DFT results

[r2SCAN] KAg7Cd4Ge4S16 in P1: volume = 24 Å^3/atom
[RPBE] (11-20)-oriented 4H-zinc sulfide surface: H adsorption energy (RPBE) = 1.67 eV
[r2SCAN] orthorhombic TmCoGe2 in Cmcm: ΔEf = -0.6 eV per atom
[r2SCAN] (130)-oriented orthorhombic Zr3CdO surface in Cmcm: surface energy σ = 1.6 J/m²
[r2SCAN] rhombohedral Sr3Ag2 in R-3: ρ = 4.44 g/cc, energy relative to competing phases = -3 meV atom⁻¹, atomization energy per atom = 2.46 eV per atom, N(EF) = 0.65 per eV per atom
[r²SCAN+rVV10] (110)-oriented monoclinic CuGa5Se8 surface in C2: surface energy σ = 0.6 J/m²
[r2SCAN] tetragonal Hf2ReN2 in I4/mmm: ρ = 15.27 g/cc, atomization energy per atom = 7.37 eV per atom, N(EF) = 0.505 per eV per atom
[band alignment in G0W0 (on r²SCAN's bands)] triclinic LiCdBO3 (lithium cadmium borate) in P-1, (001)-oriented surface: G0W0 ionization potential = 7.77 eV, EA (G0W0, most stable surface) = 2.59 eV
[r2SCAN] Hf6RuSb2 in P-62m: ΔEf = -0.5 eV per atom
[band alignment in G0W0 (on r²SCAN's bands)] K3SbTe3 in P213, (100) surface: G0W0 ionization potential = 5.46 eV, EA (G0W0, most stable surface) = 2.40 eV
[r2SCAN] Sr4PI5 in C2/m: ρ = 4.05 g/cc, energy relative to competing phases = 8 meV atom⁻¹, atomization energy per atom = 3.54 eV per atom
[r2SCAN] Sr2CaTeO6 in P21/c: ΔEf = -2.6 eV per atom